Simulation summary

Calculations on Y6Au2Se3S (space group C2/m) with r2SCAN meta-GGA yield a mean Bader basin volume (Y) of 15.9 Å³, a mean Bader basin volume (Au) of 35.4 Å³, a mean Bader basin volume (Se) of 31.9 Å³ and a mean Bader basin volume (S) of 29.4 Å³.

With r2SCAN meta-GGA, we obtain for Cu3InSe4 (space group I-42m) a mean Bader basin volume (Cu) of 14.7 Å³, a mean Bader basin volume (In) of 20.7 Å³ and a mean Bader basin volume (Se) of 28.3 Å³.